Calculated properties

Sc3AuC (space group Imma, #74) was studied in r2SCAN meta-GGA, where its states at Fermi level with spin-orbit coupling equals 0.80 per eV per atom.
Within r2SCAN meta-GGA, Ba5Ga5Sb (space group P-6m2, #187) is found to have a states at Fermi level with spin-orbit coupling of 0.23 per eV per atom.
YFe6Sn6 (space group Immm) was studied in r2SCAN meta-GGA, where its states at Fermi level with spin-orbit coupling equals 0.38 per eV per atom.
HfNi12Ga3 (space group P4/mmm) was studied in r2SCAN meta-GGA, where its states at Fermi level with spin-orbit coupling equals 0.55 per eV per atom.
Ca2Au5Zn4 (space group Immm, #71) was studied in r2SCAN meta-GGA, where its states at Fermi level with spin-orbit coupling equals 0.33 per eV per atom.
Within r2SCAN meta-GGA, Mg6Au5As (space group Immm) is found to have a states at Fermi level with spin-orbit coupling of 0.32 per eV per atom.
Within r²SCAN+U+rVV10, Fr2MnI6 (space group Fm-3m) is found to have a states at Fermi level with spin-orbit coupling of 0.67 per eV per atom.
Au11Bi3 (space group Immm, #71) was studied in r2SCAN meta-GGA, where its states at Fermi level with spin-orbit coupling equals 0.28 per eV per atom.
Within r2SCAN meta-GGA, MgIr2Si2 (space group P4/nmm, #129) is found to have a states at Fermi level with spin-orbit coupling of 0.25 per eV per atom and a cohesive energy with spin-orbit coupling of 5.46 eV/atom.
La2ZrIrP2O2 (space group P-4m2, #115) was studied in r2SCAN meta-GGA, where its states at Fermi level with spin-orbit coupling equals 0.18 per eV per atom and its cohesive energy with spin-orbit coupling equals 6.32 eV/atom.
Pt3Ge4 (space group C2/m, #12) was studied in r2SCAN meta-GGA, where its states at Fermi level with spin-orbit coupling equals 0.30 per eV per atom.
Within r2SCAN meta-GGA, YPtZn (space group P-62m, #189) is found to have a states at Fermi level with spin-orbit coupling of 0.71 per eV per atom and a cohesive energy with spin-orbit coupling of 4.57 eV/atom.
Within r²SCAN+rVV10, K4Pu3HfS8 (space group R-3m, #166) is found to have a states at Fermi level with spin-orbit coupling of 0.78 per eV per atom.
PdAu5Zn6 (space group Cmmm, #65) was studied in r2SCAN meta-GGA, where its states at Fermi level with spin-orbit coupling equals 0.25 per eV per atom.
Ni3Ir2Pt2 (space group C2/m, #12) was studied in r2SCAN meta-GGA, where its states at Fermi level with spin-orbit coupling equals 1.19 per eV per atom and its cohesive energy with spin-orbit coupling equals 5.25 eV/atom.
Hf4CoGa (space group I422, #97) was studied in r2SCAN meta-GGA, where its states at Fermi level with spin-orbit coupling equals 0.77 per eV per atom.